With HSE06 hybrid DFT, we obtain for BeZn3HgTe5 [P1] a mean atomic volume of 28.6 Å³ per atom. Calculations on rhombohedral Al$_{5}$P$_{2}$As$_{2}$Sb (11$\bar{2}$0) [R3m, no. 160] (6.0 Å thick film) with HSE06 hybrid DFT yield an ionization potential (IP) of 5.55 eV. With r2SCAN meta-GGA, we obtain for the (100) surface of Sc2In3 [P4/m] (10.6 Å film) a workfunction of 3.85 eV. With HSE06+D3(BJ), we obtain for a free-standing 2D crystal of monoclinic NbAsSe$_{5}$ [P2$_{1}$/m, no. 11] (layer count 1) a calculated energy gap of 0.00 eV.